Computed values

We ran r²SCAN+rVV10 on CoC6O2N6H8 (space group C2/m) and found that its mean Bader charge on cobalt atoms is 1.49 e, its mean Bader charge on carbon atoms is 1.32 e, its mean Bader charge on oxygen atoms is -1.19 e, its mean Bader charge on nitrogen atoms is -1.43 e and its mean Bader charge on hydrogen atoms is 0.20 e.

When BiIrI6 (space group C2, No. 5) is calculated with r²SCAN+rVV10, the shortest Ir–I bond length is 2.69 Å and the shortest Bi–I bond length is 3.05 Å.

We ran DFT-r2SCAN on ScHf5N3 (space group C2/m) and found that its DOS at EF with SOC is 0.37 per eV per atom and its cohesive energy including spin-orbit coupling is 6.73 eV per atom.

We ran DFT-r2SCAN on SrAlOsO6 (space group P312, No. 149) and found that its electron effective mass mn* (density of states) is 14 m_0, its electron effective density of states (Nc) at room temperature is 1.3e+21 cm⁻³, its splitting between the lowest CB and the next like-spin CB is 0.07 eV, its effective mass of a hole (m*h) is 3.4 m_0, its density-of-states mass md* for holes is 3.0 m_0 and its valence-band effective DOS at room temperature is 1.3e+20 cm⁻³.

When AuInSn (space group P-1, No. 2) is calculated with DFT-r2SCAN, the DOS at EF with SOC is 0.29 per eV per atom.

When NiSn (space group Pbam) is calculated with DFT-r2SCAN, the Im ε_inter at ħω = 0.5 eV is 56, the Im ε_inter at ħω = 0.75 eV is 35, the Im ε_inter at ħω = 1 eV is 29, the Im ε_inter at ħω = 1.25 eV is 24, the Im ε_inter at ħω = 1.5 eV is 21 and the Im ε_inter at ħω = 2 eV is 17.

We ran r²SCAN+rVV10 on Ni2VTe2Se (space group P2_1/m, No. 11) and found that its Ni 3d electron count per atom (filled states) is 8.9, its EF-referenced center of mass of the occupied Ni 3d partial DOS is -2.13 eV, its V 3d electron count per atom (filled states) is 3.9, its EF-referenced center of mass of the occupied V 3d partial DOS is -2.03 eV, its Te 5s electron count per atom (filled states) is 1.8 and its EF-referenced center of mass of the occupied Te 5s partial DOS is -11.73 eV.

We ran DFT-HSE06 on C10H16N2O4 (space group P2_1, No. 4) and found that its calculated minimum direct band gap is 4.77 eV and its calculated Eg (with SOC) is 4.68 eV.

We ran r²SCAN+rVV10 on C8H8Br2O6 (space group P2_1/c, No. 14) and found that its average QTAIM atomic volume of C is 8.6 Å³, its average QTAIM atomic volume of H is 2.6 Å³, its average QTAIM atomic volume of O is 17.1 Å³ and its average QTAIM atomic volume of Br is 31.8 Å³.

When SmMoO4Cl (space group C2/m) is calculated with DFT-HSE06 (remark: 4f levels left out), the calculated minimum direct band gap is 4.28 eV.

When AuAlBr3Cl (space group P1, No. 1) is calculated with r²SCAN+rVV10, the electron effective mass along an axis tilted 2 degrees from [1−10] is 0.22 m_0, the electron effective mass at 7° from c* is 0.72 m_0 and the electron effective mass along an axis tilted 9 degrees from [110] is 0.95 m_0.

When CsUCl5 (space group C2/c, No. 15) is calculated with DFT-HSE06, the calculated E_gap is 3.35 eV.

When BiNiIO6 (space group P-31c) is calculated with DFT-HSE06, the calculated E_gap is 2.99 eV.

We ran DFT-r2SCAN on LaMgFeAl2 (space group P4/mmm) and found that its ρλ figure of merit along the worst transport axis is 34.1 ×10⁻¹⁶ Ω m².

We ran DFT-r2SCAN on VMoRuPt (space group Pmmm, No. 47) and found that its Im ε_inter at ħω = 0.5 eV is 66, its Im ε_inter at ħω = 0.75 eV is 39, its Im ε_inter at ħω = 1 eV is 33, its Im ε_inter at ħω = 1.25 eV is 37, its Im ε_inter at ħω = 1.5 eV is 42 and its Im ε_inter at ħω = 2 eV is 37.

When PbB2S4 (space group Cccm, No. 66) is calculated with DFT-r2SCAN, the electron effective mass along the c axis is 0.63 m_0, the electron mass parallel to the a-axis is 1.2 m_0 and the electron m* (∥ b) is 2.1 m_0.

When EuNi2Ge2 (space group I4/mmm, No. 139) is calculated with DFT-r2SCAN, the Eu 5d electron count per atom (filled states) is 1.9, the EF-referenced center of mass of the occupied Eu 5d partial DOS is -3.54 eV, the Eu 4f electron count per atom (filled states) is 6.7, the EF-referenced center of mass of the occupied Eu 4f partial DOS is -0.37 eV, the Ni 3d electron count per atom (filled states) is 8.9 and the EF-referenced center of mass of the occupied Ni 3d partial DOS is -2.03 eV.

When LaCm2N3 (space group C2/m) is calculated with DFT-r2SCAN, the volume is 16.8 A^3/atom.

When Pd6B (space group C2/c, No. 15) is calculated with DFT-r2SCAN, the Im ε_inter at ħω = 0.5 eV is 49, the Im ε_inter at ħω = 0.75 eV is 46, the Im ε_inter at ħω = 1 eV is 35, the Im ε_inter at ħω = 1.25 eV is 28, the Im ε_inter at ħω = 1.5 eV is 23 and the Im ε_inter at ħω = 2 eV is 18.

When C14H10BrN3O3 (space group P1, No. 1) is calculated with r²SCAN+rVV10, the mean Bader charge on carbon atoms is 0.16 e, the mean Bader charge on hydrogen atoms is 0.14 e, the mean Bader charge on oxygen atoms is -0.75 e, the mean Bader charge on nitrogen atoms is -0.44 e and the mean Bader charge on bromine atoms is -0.07 e.

We ran r²SCAN+rVV10 on Ag2HgGeTe2Se2 (space group Fmm2, No. 42) and found that its Fermi-level DOS projected onto Se 4p orbitals (per eV per Se atom) is 0.005.

When YAgAuZn (space group F-43m, No. 216) is calculated with DFT-r2SCAN, the unscreened free-electron (Drude) plasma energy is 5.83 eV, the position of the lowest plasmon resonance is 11.97 eV, the plasmonic FOM (−Re ε/Im ε) at 633 nm is 1.4, the absorptance averaged over the solar spectrum in the opaque limit is 29 %, the luminous transmittance T_lum for a 10 nm thin film is 49 % and the average interband ε₂ between 800 and 2500 nm is 37.

When Sc8P3Te4Se (space group R-3m, No. 166) is calculated with DFT-r2SCAN, the real part of the dielectric function at 633 nm is 4.6 and the imaginary part of the relative permittivity at 633 nm is 9.2.

When Sc3Cu2Au (space group P-3m1) is calculated with DFT-r2SCAN, the volume is 17.8 A^3/atom.